formula & space group & case & method & remark & result \\
\hline
polar orthorhombic (Pca21) Hf0.5Zr0.5O2 with Gd on 6.25% of the cation sites and F on 3.12% of the anion sites & - & stress-free, one quasi-random Hf15Zr15Gd2O62F2 cell, uniform polarization reversal with the polar and spacer layers swapping roles & r2SCAN+rVV10 & - & mean travel of the anions relative to the cations 0.563 Å; effective charge of an anion over its travel -1.92 e \\
amorphous hydrogenated silicon nitride (SiN:H) with 20 atomic percent hydrogen (simulation cell Si$_{44}$N$_{62}$H$_{26}$) & - & reaction Si-N + H2O → Si-OH + H-N of one molecule with one Si-N bond, representative scissile bond of 1.8 Å, attacked Si center 4-fold coordinated by N, departing N 3-fold by Si, angled 113° and 140° from that bond & r2SCAN on r2SCAN+rVV10 geometries & the same calculation in r2SCAN+rVV10 missed its lab check on reaction energies; the glass is a bond-switching model; the attacked bond doesn't fully break; includes a lasting rearrangement of the glass & reaction energy (from the free gas and the empty glass, negative if favourable) 1.48 eV \\
inverse spinel SnZn$_2$O$_4$ & P4$_1$22, #91 & Au-on-Zn substitution (AuZn), Wyckoff 4c, CN = 4 (O), d$_{avg}$ = 1.99 Å & DD-RSH-CAM & this method missed its lab check on levels & zero phonon line (hole capture at charge -1) 3.00 eV; relaxation energy (hole capture at charge -1) 0.86 eV; mean phonon energy (hole capture at charge -1) 61 meV; lower bound on the Huang Rhys factor (hole capture at charge -1) 14.0; classical barrier to nonradiative capture (hole capture at charge -1) 1.33 eV; emission peak if radiative (hole capture at charge -1) 2.14 eV \\
cubic AlZr$_3$ & Pm-3m, #221 & interstitial Al (Al$_{\mathrm{i}}$), most stable open-site configuration found, dumbbells excluded & PBEsol + dilute-defect thermodynamics with r2SCAN vibrations & not checked against measurements & log10 of the equilibrium concentration per lattice site at 400 °C (stoichiometric crystal) -26.4; log10 of the equilibrium concentration per lattice site at 400 °C (0.2 at.% excess Al) -24.1; log10 of the equilibrium concentration per lattice site at 400 °C (0.2 at.% excess Zr) -28.7 \\
BPSG with an atomic ratio B:P:Si = 3:2:14 (modeled as Si$_{28}$B$_6$P$_4$O$_{75}$) & - & reaction B-O + NH3 → B-NH2 + H-O of one molecule with one B-O bond, site-averaged over 3 representative bonds & r2SCAN on r2SCAN+rVV10 geometries & barely checked against measurements; the glass is a bond-switching model; probably about 0.2 eV too low, to judge by coupled cluster on molecules & transition-state energy (relative to the free gas and the empty glass) 1.20 eV \\
diamond cubic Si & Fd-3m, #227 & Cu at a substitutional site (CuSi) & DFT-HSE06 & a charge may not be stable; this method missed its lab check & lowest stable charge -2 e \\
RhCl(CO)$_2$* dissociation to Rh(CO)$_2$* + Cl* on Cl/Rh(111) with an initial coverage of 3.0 Cl atoms/nm² & - & 1.01 nm² surface supercell & harmonic transition-state theory on optB88-vdW//rev-vdW-DF2 & the same calculation in rev-vdW-DF2 missed its lab check on clean surfaces' barriers; may be too fast, as any rise to the separated fragments isn't counted & log10 of the forward rate constant in s⁻¹ (200 °C) 7.9; log10 of the forward rate constant in s⁻¹ (300 °C) 8.7; log10 of the forward rate constant in s⁻¹ (400 °C) 9.3; log10 of the reaction probability per collision from the gas (300 °C, if the layer doesn't block it) 0.0 \\
amorphous 3:1:2 indium-gallium-zinc oxide & - & In atom (bonded to 6 O at 2.18 to 2.26 Å), undefected host, quenched structure no. 2 & r2SCAN with semicore states & such values missed their lab check, which had only other elements; a learned potential made the glass & quadrupole coupling C_Q of ¹¹⁵In 116 MHz \\